DFT results

HfNiAl in P-62m, (10-10) surface, 11.8 Å film by DFT-r2SCAN -> E_surf 2.4 J m-2
ordered In₀.₅Ga₀.₅S₀.₅Se₀.₅ in Pmn2₁, #31 by DFT (LDA) -> mean atomic volume 22 Å^3/atom
V2Pd5 in C2/c, (001) surface, 7.0 Å film by DFT-PBEsol -> WF 4.5 eV
CsTaAsPO₈ in Cm, #8 by DFT-PBEsol -> ΔEf -2.2 eV/atom